Simulation summary

crystal & symmetry & system & method & remark & result \\
\hline
Si3Ge (P-4m2) with Sb on 1.04% of the Si sites (3.8×10²⁰ cm⁻³) & - & ordered alloy, periodic array of neutral dopants, site beside 2 Si and 2 Ge, at the undoped r2SCAN lattice, site symmetry mm2 & DFT (r2SCAN) & not checked against measurements; another form is close in energy, and other methods may prefer it & average bond length around Sb 2.583 Å; minimum nearest-neighbor bond length d_min of Sb 2.562 Å; largest distance from Sb to a nearest neighbor 2.604 Å; deviation of the antimony position from the ideal site 0.01 Å; average bond length of the replaced host atom before doping 2.379 Å \\
hydroxylated (101) face of α-cristobalite SiO2 with 4.9 OH nm⁻² present as single silanols & - & gain peak (mostly the O-H stretch of hydrogen-bonded OH bonded to Si; the lower in wavenumber of 2 such) in the infrared difference spectrum (after less before, reacting groups only, field normal to the surface, 20 cm-1 line width) of the step O-HfCl3* + glycol → O-HfCl2(OCH2CH2OH)* + HCl (earlier: HfCl4 binds at O-H and loses Cl as HCl), in-plane cell area of 1.6 nm² & r2SCAN+rVV10 & such values missed their lab check in r2SCAN+rVV10; the product may have lower forms & ν̃_harm 3261 1/cm \\
baddeleyite-type hafnia & - & Ti–Mg defect pair (Ti(Hf)–Mg(Hf)), minimum-energy configuration at every charge state & hybrid DFT (HSE06) & the pair may not be bound; the supercell may bias an open shell's anisotropy; not checked against measurements & lowest principal elastic dipole moment at charge -3 and E_F = E_v (positive sign: defect expands the lattice) -4.9 eV; second-largest principal value of the elastic dipole tensor P_ij at q = -3 with the Fermi level at the valence band edge (positive sign for expansion) -2.7 eV; largest elastic dipole eigenvalue at charge -3, Fermi energy at the valence-band maximum (positive if the lattice expands) 9.6 eV \\
cubic boron arsenide & #216 & vacancy–As defect pair (V(B)–As(B)), charge -1, atom: B with 4 As at 2.05 to 2.08 Å, 3.4 Å from the defect & HSE06 ΔSCF on r2SCAN geometries & such values missed their lab check, which had only other elements; one k-point can split like atoms by about 0.3 eV & B 1s core-level binding energy shift from the defect-free crystal -0.70 eV \\
thermal ALD of NiSi on Ni/Si-terminated NiSi(010) (axes b < a < c) from Ni(EtCp)2, then Si2Cl6, then H2 & - & doses: 10 Pa for 2 s then 100 Pa for 10 s then 100 Pa for 10 s, with 5 s purges & a mean-field microkinetic model on optB88-vdW//rev-vdW-DF2 (worse than guessing on published processes) & this model missed its lab check; growth from the precursor alone may be false; the model has no sink for the precursor's carbon, so any that stays limits growth; no growth of NiSi, with solid C favoured; that may be false, as this functional puts deposition too far uphill; a gap in growth may be false, as a full layer can jam in the model & net growth per cycle (GPC) of Ni at 300 °C 0.085 atoms/nm²; net growth per cycle (GPC) of Si at 300 °C 0.085 atoms/nm² \\
pristine Rh(111) & - & band of the umbrella of CH3 bonded to C (mixed with the antisymmetric deformation of CH3 bonded to C; one mode per cell) at the reacting site before the step Et* + H* → C2H6 (earlier: C2H6 dissociates at a bond to H), in-plane cell area of 1.0 nm² & rev-vdW-DF2 & not checked against measurements & integrated IR absorption intensity per cell, polarised along the surface normal 2.2 km/mol \\
N vacancy decorated with 2 H atoms in the interfacial region of SiO2 on the polar faces of Al0.25Ga0.75N & - & interface 1: metal-face Al0.25Ga0.75N(0001)/SiO2, 1.3 Å into Al0.25Ga0.75N & hybrid DFT (HSE06) & one site in one model; its depth differs with its charge; this method missed its lab check & Fermi-contact term A_iso for Ga-69, atom of highest spin density, q = -2 4746.1 MHz \\
gaseous AuMe(C2H4) & - & name: (ethylene)(methyl)gold & binary-encounter-Bethe (BEB) theory on G0W0 levels//ωB97X-D3(BJ) & not checked against measurements & total EI cross section (70 eV) 16.2 Å²; total EI cross section (100 eV) 15.8 Å²; total EI cross section (200 eV) 12.6 Å²; total EI cross section (500 eV) 7.42 Å²; total EI cross section (1000 eV) 4.51 Å² \\
amorphous Ga-Zn mixed oxide with a molar Ga-to-Zn ratio of 5:1 & - & O atom (bonded to 2 Ga and 1 Zn; to 3 Ga without the defect; 3.12 Å from the defect) at an O vacancy (charge +2; the missing O was bonded to 2 Ga and 1 Zn; nearest metals Zn at 2.2 Å, Ga at 2.4 Å, Ga at 2.9 Å, Zn at 3.3 Å and Ga at 3.3 Å) & HSE06 on r2SCAN geometries & such values missed their lab check; a learned potential made the glass; includes a lasting rearrangement of the glass & ¹⁷O quadrupole coupling constant (C_Q) 6.12 MHz \\
sapphire (aluminum oxide) & - & substitutional Cd on the Al site (Cd(Al)), charge state -1 & HSE06 (partly with r2SCAN force constants) + T-matrix & not checked against measurements; the defect's scattering is probably a little low; a charged defect's resonance can depend on the cell's size & lowest phonon resonance frequency (sharp or broad resonance) in the scattering phase shifts 3.4 THz \\
decomposition of surface-bound NHNH to 2 surface-bound NH fragments on the Ir(100) facet & - & - & harmonic transition-state theory on r2SCAN+rVV10//rev-vdW-DF2 & the same calculation in rev-vdW-DF2 missed its lab check on barriers & log10(k_f/s⁻¹) at 200 °C 7.6; log10(k_f/s⁻¹) at 300 °C 8.6; log10(k_f/s⁻¹) at 400 °C 9.4; common logarithm of the rate constant of the back reaction in s⁻¹ per site, at 300 °C and unit coverages 1.7; log10 γ at 300 °C, γ = reaction probability per gas-surface collision 0.0 \\
hydrolytic cleavage of the silicon–germanium bond of the SiGe model compound SiF3-Ge(SiH3)3 by H2O in an aqueous medium & - & associative pathway in pure water, 3 extra explicit H2O & r2SCAN-D4/SMD//B3LYP-D4 & this method missed its lab check & G(reactant complex) − G(separated reactants) at 25 °C 19.1 kJ mol⁻¹; relative Gibbs energy of TS1 (Si-O bond forming and H transfer, 25 °C, separated reactants taken as zero) 50.2 kJ mol⁻¹; Gibbs free energy of the first intermediate (adduct) relative to the separated reactants at 25 °C 1.3 kJ mol⁻¹; Gibbs free energy of TS2 (Si–Ge bond cleavage) relative to the separated reactants at 25 °C 44.5 kJ mol⁻¹; second-intermediate free energy referenced to the free reactants (bond broken, entering group bonded to the centre, 25 °C) 23.6 kJ mol⁻¹; ΔG of the product complex vs. separated reactants (25 °C) -66.3 kJ mol⁻¹ \\